First-principles data

| compound | system | theory | remark | interatomic distance from S averaged over its first nearest neighbors (1NN) [Å] | smallest interatomic separation between S and its nearest neighbors (NN) [Å] | longest bond length around S [Å] | S off-center displacement [Å] | mean bond distance between the atom to be replaced and its first neighbours in the perfect host crystal [Å] |
|---|---|---|---|---|---|---|---|---|
| InAlP2 (P-4m2) with 6.25% S substitution for P (1.4×10²¹ cm⁻³) | ordered alloy, periodic array of neutral dopants, at the undoped r2SCAN lattice, site symmetry mm2 | DFT-r2SCAN | not checked against measurements | 2.546 | 2.414 | 2.678 | 0.03 | 2.463 |